a-InGaO (In:Ga = 1:2), Ga atom (neighbours O at 1.85, 1.87, 1.87 and 1.90 Å; nearest metal Ga at 3.09 Å; 2.34 Å from the defect) at an O vacancy (charge +2; the missing O was bonded to 1 In and 2 Ga; nearest metals Ga at 2.0 Å, Ga at 2.3 Å, In at 2.5 Å, Ga at 2.9 Å and Ga at 3.1 Å) | r²SCAN (remark: not checked against measurements; a learned potential made the glass; without the cell's charged background, about 0.2 eV higher per unit of positive charge; with the core hole its sign may differ) | initial-state Ga 1s core-level binding energy shift relative to the Ga average in the defect-free film: 0.58 eV | initial-state contribution to the Ga 1s binding energy shift, referenced to the same atom with no defect present: 0.65 eV
a-GaZnO (Ga:Zn = 1:2), Ga atom (bonded to 4 O; 3.84 Å from the defect) at an O vacancy (charge 0; the missing O was bonded to 1 Ga and 3 Zn; nearest metals Zn at 1.5 Å, Ga at 1.7 Å, Zn at 2.2 Å, Zn at 2.2 Å and Zn at 3.3 Å) | r²SCAN (remark: not checked against measurements; a learned potential made the glass; with the core hole its sign may differ) | initial-state Ga 1s core-level binding energy shift relative to the Ga average in the defect-free film: -0.13 eV | initial-state contribution to the Ga 1s binding energy shift, referenced to the same atom with no defect present: 0.00 eV
amorphous phase of In-Ga-Zn-O with 1:4:1 cation stoichiometry, Ga atom (bonded to 4 O; 4.00 Å from the defect) at an O vacancy holding one H (charge +1; as H on metal; the missing O was bonded to 1 In, 1 Ga and 2 Zn; nearest metals Zn at 1.9 Å, Zn at 1.9 Å, In at 2.2 Å, Ga at 2.5 Å and Ga at 3.6 Å) | r²SCAN (remark: not checked against measurements; a learned potential made the glass; without the cell's charged background, about 0.2 eV higher per unit of positive charge; with the core hole its sign may differ) | initial-state Ga 1s core-level binding energy shift relative to the Ga average in the defect-free film: 0.55 eV | initial-state contribution to the Ga 1s binding energy shift, referenced to the same atom with no defect present: 0.40 eV
a-InGaO (In:Ga = 1:5), Ga atom (bonded to 4 O; 2.07 Å from the defect) at an O vacancy holding one H (charge +1; as H on metal; the missing O was bonded to 3 Ga; nearest metals Ga at 1.9 Å, Ga at 2.1 Å, Ga at 2.4 Å, Ga at 3.4 Å and Ga at 3.6 Å) | r²SCAN (remark: not checked against measurements; a learned potential made the glass; includes a lasting rearrangement of the glass; without the cell's charged background, about 0.2 eV higher per unit of positive charge; with the core hole its sign may differ) | initial-state Ga 1s core-level binding energy shift relative to the Ga average in the defect-free film: 0.82 eV | initial-state contribution to the Ga 1s binding energy shift, referenced to the same atom with no defect present: 0.13 eV
amorphous Ga-Zn oxide (Ga:Zn = 5:1), Ga atom (bonded to 4 O; 3.34 Å from the defect) at an O vacancy holding two H (charge 0; as two H on metals; the missing O was bonded to 3 Ga; nearest metals Ga at 1.7 Å, Ga at 1.9 Å, Ga at 2.3 Å, Ga at 3.3 Å and Ga at 3.4 Å) | r²SCAN (remark: not checked against measurements; a learned potential made the glass; with the core hole its sign may differ) | initial-state Ga 1s core-level binding energy shift relative to the Ga average in the defect-free film: 0.15 eV | initial-state contribution to the Ga 1s binding energy shift, referenced to the same atom with no defect present: -0.03 eV
glassy Ga2O3, Ga atom (neighbours O at 1.86, 1.93, 1.95 and 2.04 Å; H at 1.64 Å; nearest metal Ga at 3.09 Å; 1.64 Å from the defect) at an O vacancy holding one H (charge -1; as H on metal; the missing O was bonded to 3 Ga; nearest metals Ga at 2.0 Å, Ga at 2.0 Å, Ga at 2.6 Å, Ga at 2.7 Å and Ga at 3.0 Å) | r²SCAN (remark: not checked against measurements; a learned potential made the glass; metals trap two of the electrons; without the cell's charged background, about 0.2 eV higher per unit of positive charge; with the core hole its sign may differ) | initial-state Ga 1s core-level binding energy shift relative to the Ga average in the defect-free film: -0.19 eV | initial-state contribution to the Ga 1s binding energy shift, referenced to the same atom with no defect present: -0.18 eV